Simulation summary

With r²SCAN+rVV10, we obtain for P42/mnm TiO2(100) on P213 FeSi(100) an ideal work of separation of 1.38 J/m2, a shortest film–substrate distance of 1.74 angstrom and an interface dipole barrier of 0.657 eV.
With r²SCAN+rVV10, we obtain for C2/c Pd5B2(201) on P42/mnm SnO2(101), fit 4 (remark: this method failed a lab check: work of separation) an ideal work of separation of 2.12 J/m2.
Calculations on the PbTe(110)/CdTe(110) interface, coincidence cell 2 with r²SCAN+rVV10 yield an ideal work of separation of 0.685 J/m2, a shortest film–substrate distance of 2.86 angstrom and an interface dipole barrier of -0.378 eV.
With r²SCAN+rVV10, we obtain for the hexagonal GaN(10-10)/Zr3GeO8(001) interface an ideal work of separation of 1.44 J/m2, a shortest film–substrate distance of 1.92 angstrom and an interface dipole barrier of -0.218 eV.
Calculations on the MgS(100)/t-HfO2(001) interface with r²SCAN+rVV10 yield an ideal work of separation of 1.64 J/m2, a shortest film–substrate distance of 1.99 angstrom and an interface dipole barrier of -0.849 eV.
Calculations on the LaLuO3(001)/Ba2CaWO6(112) interface with r²SCAN+rVV10 yield an ideal work of separation of 2.62 J/m2, a shortest film–substrate distance of 1.96 angstrom and an interface dipole barrier of -0.381 eV.
With r²SCAN+rVV10, we obtain for the Pt3Te4(0001)/MgBr2(0001) interface (remark: this method failed a lab check: work of separation) an ideal work of separation of 0.217 J/m2.
With r²SCAN+rVV10, we obtain for the CaF2(111)/BAs(110) interface an ideal work of separation of 0.657 J/m2, a shortest film–substrate distance of 1.46 angstrom and an interface dipole barrier of -1.46 eV.
With r²SCAN+rVV10, we obtain for the CaNb2O4(100)/Cu2ZnGeTe4(100) interface an ideal work of separation of 1.22 J/m2 and a shortest film–substrate distance of 2.64 angstrom.
With r²SCAN+rVV10, we obtain for the Mo2B(101)/AlN(11-20) interface (remark: this method failed a lab check: work of separation) an ideal work of separation of 2.43 J/m2.
Calculations on the CuInO2(01-12)/Cu2O(111) interface with r²SCAN+rVV10 yield an ideal work of separation of 1.29 J/m2, a shortest film–substrate distance of 1.91 angstrom and an interface dipole barrier of -0.444 eV.
Calculations on the Ba2CaWO6(101)/hexagonal MoTe2(0001) interface with r²SCAN+rVV10 yield an ideal work of separation of 0.432 J/m2, a shortest film–substrate distance of 3.20 angstrom and an interface dipole barrier of -0.697 eV.